Computed values

With a collision-limit estimate on ωB97M(2)//PBE0-D3(BJ), we obtain for the gas-phase reaction SnMe(OH)3 → Sn(OH)3 + Me (remark: not checked against measurements) an upper bound on log10(k∞/s⁻¹) at 200 °C of -14.0, an upper bound on log10(k∞/s⁻¹) at 300 °C of -8.3 and an upper bound on log10(k∞/s⁻¹) at 400 °C of -4.4. With a collision-limit estimate on r2SCAN-D4//PBE0-D3(BJ), we obtain for the gas-phase reaction AlEt3(NH3) → AlEt3 + NH3 (remark: not checked against measurements) an upper bound on log10(k∞/s⁻¹) at 200 °C of 6.2, an upper bound on log10(k∞/s⁻¹) at 300 °C of 8.1 and an upper bound on log10(k∞/s⁻¹) at 400 °C of 9.5. With a collision-limit estimate on ωB97M-V//PBE0-D3(BJ), we obtain for the gas-phase reaction HfF4(PMe3) → HfF4 + PMe3 (remark: not checked against measurements) an upper bound on log10(k∞/s⁻¹) at 200 °C of 8.1, an upper bound on log10(k∞/s⁻¹) at 300 °C of 9.8 and an upper bound on log10(k∞/s⁻¹) at 400 °C of 11.0. Calculations on the gas-phase reaction SiMe3Cl → SiMe2Cl + Me with a collision-limit estimate on ωB97M-V//PBE0-D3(BJ) (remark: not checked against measurements) yield an upper bound on log10(k∞/s⁻¹) at 200 °C of -24.8, an upper bound on log10(k∞/s⁻¹) at 300 °C of -17.2 and an upper bound on log10(k∞/s⁻¹) at 400 °C of -11.8. Calculations on the gas-phase reaction Sr(NEt2)2 → Sr(NEt2) + NEt2 with a collision-limit estimate on CCSD(T)//PBE0-D3(BJ) (remark: not checked against measurements) yield an upper bound on log10(k∞/s⁻¹) at 200 °C of -11.3, an upper bound on log10(k∞/s⁻¹) at 300 °C of -6.0 and an upper bound on log10(k∞/s⁻¹) at 400 °C of -2.3. With a collision-limit estimate on ωB97M(2)//PBE0-D3(BJ), we obtain for the gas-phase reaction BMe2(NHEt) → BMe2 + NHEt (remark: not checked against measurements) an upper bound on log10(k∞/s⁻¹) at 200 °C of -41.1, an upper bound on log10(k∞/s⁻¹) at 300 °C of -30.4 and an upper bound on log10(k∞/s⁻¹) at 400 °C of -22.9. Calculations on the gas-phase reaction Si(OMe)3(OtBu) → Si(OMe)2(OtBu) + OMe with a collision-limit estimate on ωB97M-V//PBE0-D3(BJ) (remark: not checked against measurements) yield an upper bound on log10(k∞/s⁻¹) at 200 °C of -38.0, an upper bound on log10(k∞/s⁻¹) at 300 °C of -27.9 and an upper bound on log10(k∞/s⁻¹) at 400 °C of -20.8. Calculations on the gas-phase reaction TaCl4(OMe) → TaCl4 + OMe with a collision-limit estimate on ωB97M-V//PBE0-D3(BJ) (remark: not checked against measurements; unsure, as CCSD(T) disagrees) yield an upper bound on log10(k∞/s⁻¹) at 200 °C of -22.4, an upper bound on log10(k∞/s⁻¹) at 300 °C of -15.2 and an upper bound on log10(k∞/s⁻¹) at 400 °C of -10.2. With a collision-limit estimate on CCSD(T)//PBE0-D3(BJ), we obtain for the gas-phase reaction InCl(OH)2 → InCl(OH) + OH (remark: not checked against measurements) an upper bound on log10(k∞/s⁻¹) at 200 °C of -20.0, an upper bound on log10(k∞/s⁻¹) at 300 °C of -13.3 and an upper bound on log10(k∞/s⁻¹) at 400 °C of -8.7. Calculations on the gas-phase reaction SiF3(OSiMe3) → SiF3 + OSiMe3 with a collision-limit estimate on r2SCAN-D4//PBE0-D3(BJ) (remark: not checked against measurements) yield an upper bound on log10(k∞/s⁻¹) at 200 °C of -44.5, an upper bound on log10(k∞/s⁻¹) at 300 °C of -33.4 and an upper bound on log10(k∞/s⁻¹) at 400 °C of -25.5. Calculations on the gas-phase reaction ZnMe(CH2SiMe3) → ZnMe + CH2SiMe3 with a collision-limit estimate on PBE0-D3(BJ) (remark: not checked against measurements) yield an upper bound on log10(k∞/s⁻¹) at 200 °C of -14.2, an upper bound on log10(k∞/s⁻¹) at 300 °C of -8.4 and an upper bound on log10(k∞/s⁻¹) at 400 °C of -4.3. Calculations on the gas-phase reaction SiF(OMe)3 → Si(OMe)3 + F with a collision-limit estimate on ωB97M(2)//PBE0-D3(BJ) (remark: not checked against measurements) yield an upper bound on log10(k∞/s⁻¹) at 200 °C of -57.5, an upper bound on log10(k∞/s⁻¹) at 300 °C of -44.4 and an upper bound on log10(k∞/s⁻¹) at 400 °C of -35.2. Calculations on the gas-phase reaction ZnEt → Zn + Et with a collision-limit estimate on ωB97M(2)//PBE0-D3(BJ) (remark: not checked against measurements) yield an upper bound on log10(k∞/s⁻¹) at 200 °C of 10.4, an upper bound on log10(k∞/s⁻¹) at 300 °C of 11.4 and an upper bound on log10(k∞/s⁻¹) at 400 °C of 12.0. Calculations on the gas-phase reaction SnH3(OEt) → SnH2(OEt) + H with a collision-limit estimate on r2SCAN-D4//PBE0-D3(BJ) (remark: not checked against measurements) yield an upper bound on log10(k∞/s⁻¹) at 200 °C of -15.6, an upper bound on log10(k∞/s⁻¹) at 300 °C of -9.9 and an upper bound on log10(k∞/s⁻¹) at 400 °C of -5.9. With a collision-limit estimate on PBE0-D3(BJ), we obtain for the gas-phase reaction HfF(NMe2)3 → Hf(NMe2)3 + F (remark: not checked against measurements) an upper bound on log10(k∞/s⁻¹) at 200 °C of -56.1, an upper bound on log10(k∞/s⁻¹) at 300 °C of -43.3 and an upper bound on log10(k∞/s⁻¹) at 400 °C of -34.3. Calculations on the gas-phase reaction [InI]2 → 2 InI with a collision-limit estimate on PBE0-D3(BJ) (remark: not checked against measurements) yield an upper bound on log10(k∞/s⁻¹) at 200 °C of 7.0, an upper bound on log10(k∞/s⁻¹) at 300 °C of 8.7 and an upper bound on log10(k∞/s⁻¹) at 400 °C of 9.9.